Calculated properties

β-Si3N4(0001) with 6.0 NH2 and 6.0 NH per nm², band of the scissor of NH2 bonded to Hf and Si (one mode per cell) at the reacting site before the step N-Hf(NH2)(NMe2)2* + NH3 → N-Hf(NH2)2(NMe2)* + HNMe2 (earlier: Hf(NMe2)4 binds at N-H and loses NMe2 as HNMe2, then NH3 replaces the grafted group's NMe2 with NH2, releasing HNMe2), 1.5 nm² cell by rev-vdW-DF2 (remark: not checked against measurements) → out-of-plane IR intensity per cell 3.7 km/mol
α-cristobalite SiO2(101) surface with 4.9 single silanol groups per nm², band of the rock of CH3 bonded to In (the higher in wavenumber of 2 such; 2 modes per cell) at the reacting site after the step Hf-O-H* + InMe3 → Hf-O-InMe2* + CH4 (earlier: HfCl4 binds at O-H and loses Cl as HCl, then H2O replaces the grafted group's Cl with OH, releasing HCl (three times)), slab model with a cell area of 1.6 nm² by rev-vdW-DF2 (remark: not checked against measurements; the product may have lower forms) → out-of-plane IR intensity per cell 32 km/mol